DFT results

BiIn0.5Sc0.5O3/Ca0.5Sr0.5ZrO3 interface grown on BiScO3(001)
functional: a dielectric-dependent hybrid with spin–orbit coupling
valence band offset (BiIn0.5Sc0.5O3 relative to Ca0.5Sr0.5ZrO3): 1.327 eV
computed bandgap of BiIn0.5Sc0.5O3: 3.562 eV
computed bandgap of Ca0.5Sr0.5ZrO3: 6.003 eV

KNb0.5Ta0.5O3/silver tantalate interface grown on SrTiO3(001)
functional: a dielectric-dependent hybrid with spin–orbit coupling
valence band offset (KNb0.5Ta0.5O3 relative to AgTaO3): -0.663 eV
computed bandgap of KNb0.5Ta0.5O3: 3.378 eV
computed bandgap of AgTaO3: 3.285 eV

indium arsenide/ZnTe0.9375Se0.0625 interface grown on InAs(110)
functional: HSE06 with spin–orbit coupling
valence band offset (InAs relative to ZnTe0.9375Se0.0625): 0.144 eV
computed bandgap of InAs: 0.300 eV
computed bandgap of ZnTe0.9375Se0.0625: 1.873 eV

SrZrO3/LaAl0.25Lu0.75O3 on KTaO3(001)
functional: a dielectric-dependent hybrid with spin–orbit coupling
valence band offset (SrZrO3 relative to LaAl0.25Lu0.75O3): -1.073 eV
computed bandgap of SrZrO3: 5.897 eV
computed bandgap of LaAl0.25Lu0.75O3: 6.352 eV

β-AlGaO3/β-Al1.25In0.5Ga0.25O3 interface grown on β-Ga2O3(010)
functional: a dielectric-dependent hybrid with spin–orbit coupling
remark: this method failed a lab check: barrier for holes
valence band offset (β-AlGaO3 relative to β-Al1.25In0.5Ga0.25O3): 0.156 eV

β-Ga1.75Al0.25O3/β-AlGaO3 interface grown on β-AlGaO3(001)
functional: a dielectric-dependent hybrid with spin–orbit coupling
remark: this method failed a lab check: barrier for holes
valence band offset (β-Ga1.75Al0.25O3 relative to β-AlGaO3): 0.110 eV

potassium tantalate/YLu0.25In0.75O3 interface grown on Ba0.5Pb0.5TiO3(001)
functional: a dielectric-dependent hybrid with spin–orbit coupling
valence band offset (KTaO3 relative to YLu0.25In0.75O3): -0.280 eV
computed bandgap of KTaO3: 3.795 eV
computed bandgap of YLu0.25In0.75O3: 5.202 eV

Pb0.5Ba0.5TiO3/sodium tantalate interface grown on SrTiO3(001)
functional: a dielectric-dependent hybrid with spin–orbit coupling
valence band offset (Pb0.5Ba0.5TiO3 relative to NaTaO3): 1.387 eV
computed bandgap of Pb0.5Ba0.5TiO3: 2.465 eV
computed bandgap of NaTaO3: 4.452 eV